Calculations on BaGe6 (Cmcm) with DFT-r2SCAN yield a shear modulus of 39 GPa and a Young's modulus of 95 GPa.

Calculations on orthorhombic La-In compound LaIn$_{5}$ (Cmmm) with r²SCAN+rVV10 yield a shear modulus of 19 GPa and a Young's modulus of 51 GPa.

Calculations on thiourea (CH$_{4}$N$_{2}$S) (Pnma) with r²SCAN+rVV10 yield a shear modulus of 5 GPa and a Young's modulus of 14 GPa.

With DFT-r2SCAN, we obtain for orthorhombic yttrium titanium nitride (YTi$_{4}$N$_{5}$) (Immm) a shear modulus of 168 GPa and a Young's modulus of 413 GPa.

With DFT-r2SCAN, we obtain for orthorhombic iron titanium oxide (Fe$_{3}$TiO$_{8}$) (Immm) a shear modulus of 79 GPa and a Young's modulus of 204 GPa.

Calculations on tetragonal La-Pt-In compound La$_{2}$Pt$_{2}$In (P4/mbm) with DFT-r2SCAN yield a shear modulus of 31 GPa and a Young's modulus of 83 GPa.

With r²SCAN+rVV10, we obtain for hexagonal lanthanum nickel antimonide (LaNiSb) (P6$_{3}$/mmc) a shear modulus of 36 GPa and a Young's modulus of 94 GPa.

Calculations on hexagonal Co-Ni compound Co$_{5}$Ni (P-62m) with DFT-r2SCAN yield a shear modulus of 88 GPa and a Young's modulus of 235 GPa.

Calculations on Ti2PSe2 (R-3m) with r²SCAN+rVV10 yield a shear modulus of 34 GPa and a Young's modulus of 84 GPa.

With DFT-r2SCAN, we obtain for cubic Pa-Ti-Tc compound PaTiTc$_{2}$ (Fm-3m) a shear modulus of 52 GPa and a Young's modulus of 141 GPa.

With DFT-r2SCAN, we obtain for monoclinic hafnium tantalum carbide (Hf$_{5}$TaC$_{6}$) (C2/m) a shear modulus of 211 GPa and a Young's modulus of 498 GPa.

With DFT-r2SCAN, we obtain for CaPbO3 (P-1) a shear modulus of 49 GPa and a Young's modulus of 126 GPa.

With DFT-r2SCAN, we obtain for triclinic Lu$_{8}$MnGe$_{3}$O$_{20}$ (P1) a shear modulus of 52 GPa and a Young's modulus of 133 GPa.

Calculations on tetragonal Zr$_{2}$As$_{3}$Se (P4mm) with DFT-r2SCAN yield a shear modulus of 64 GPa and a Young's modulus of 163 GPa.

With DFT-r2SCAN, we obtain for monoclinic lanthanum tungsten oxide (La$_{5}$W$_{2}$O$_{12}$) (C2/m) a shear modulus of 60 GPa and a Young's modulus of 159 GPa.

Calculations on monoclinic NdB$_{3}$O$_{6}$ (C2/c) with DFT-r2SCAN yield a shear modulus of 59 GPa and a Young's modulus of 154 GPa.

With DFT-r2SCAN, we obtain for Mo2TcSe3 (P21/m) a shear modulus of 13 GPa and a Young's modulus of 34 GPa.

Calculations on cubic Li-Mg-Ga compound LiMg$_{2}$Ga (Fm-3m) with DFT-r2SCAN yield a shear modulus of 31 GPa and a Young's modulus of 75 GPa.

Calculations on tetragonal barium copper germanide (BaCu$_{9}$Ge$_{4}$) (I4/mcm) with DFT-PBEsol yield a shear modulus of 60 GPa and a Young's modulus of 153 GPa.

Calculations on orthorhombic Sr-Au-Bi compound Sr$_{2}$Au$_{3}$Bi (Imm2) with DFT-r2SCAN yield a shear modulus of 19 GPa and a Young's modulus of 50 GPa.

Calculations on cubic Nb-Rh-Au compound Nb$_{6}$RhAu (Pm-3) with DFT-PBEsol yield a shear modulus of 87 GPa and a Young's modulus of 229 GPa.

With DFT-r2SCAN, we obtain for orthorhombic hafnium arsenide (HfAs$_{2}$) (Pnma) a shear modulus of 80 GPa and a Young's modulus of 198 GPa.

With DFT-r2SCAN, we obtain for cubic Li-Ir-Al compound LiIrAl$_{2}$ (Fm-3m) a shear modulus of 68 GPa and a Young's modulus of 177 GPa.

Calculations on orthorhombic scandium zirconium oxide (Sc$_{2}$ZrO) (Cmmm) with DFT-r2SCAN yield a shear modulus of 59 GPa and a Young's modulus of 149 GPa.